{"compound": "one oxygen atom introduced into the amorphous TiSi structure", "system": "in one cell, at the most stable site, with nearby atoms Ti 2.02, Ti 2.03, Ti 2.10, Ti 2.17, Ti 2.23 Å away, without zero-point energy", "method": "PBEsol on rescaled r2SCAN geometries", "remark": "not checked against measurements; a site's energy may be too low, if the glass itself settled; a learned potential made the glass", "incorporation energy per atom at the most stable site (triplet O2 gas reference) [eV]": -3.97}
{"compound": "an extra O atom in amorphous WSi2", "system": "in one cell, at the most stable site, with nearby atoms Si 1.68, Si 1.71, W 2.28 Å away, without zero-point energy", "method": "PBEsol on rescaled r2SCAN geometries", "remark": "not checked against measurements; the glass itself settled at a site, which makes this unsure; a learned potential made the glass", "incorporation energy per atom at the most stable site (triplet O2 gas reference) [eV]": -2.41}
{"compound": "one carbon atom introduced into the amorphous TaN structure", "system": "in one cell, at the most stable site, with nearby atoms Ta 2.07, Ta 2.08, Ta 2.10, Ta 2.16, Ta 2.22 Å away, without zero-point energy", "method": "DFT (r2SCAN)", "remark": "not checked against measurements; a learned potential made the glass", "solution energy at the most stable site (per atom, from diamond) [eV]": -0.20}
{"compound": "an extra Cl atom in amorphous Ti37Al27C36", "system": "mean over cells, without zero-point energy", "method": "PBEsol on rescaled r2SCAN geometries", "remark": "not checked against measurements; a site's energy may be too low, if the glass itself settled; a most stable site has a host atom moved to another place, and a lower one may have been missed; a learned potential made the glass", "lowest site solution energy per atom referenced to gaseous Cl2 [eV]": -0.79}